First-principles data

With r2SCAN molecular dynamics, we obtain for the recoil ejection of SiF from the surface of clean Si(100)-p(2×2) buckled-dimer surface after addition of 1.7 HF per nm² (kick along the outward normal to the group SiF as a whole, which has 3 Si-Si bonds to the surface and whose Si lies 1.50 Å below the highest atom, 1.18 nm² cell at 0 K, one trajectory after a recoil of 8.453 eV) a force pulling the SiF back (at 8.8 fs) of 3.39 eV/Å, a force pulling the SiF back (at 19.3 fs) of 4.40 eV/Å, a force pulling the SiF back (at 31.3 fs) of 2.43 eV/Å, a force pulling the SiF back (at 44.8 fs) of 1.27 eV/Å, a force pulling the SiF back (at 61.3 fs) of 1.22 eV/Å and a force pulling the SiF back (at 79.3 fs) of 1.09 eV/Å.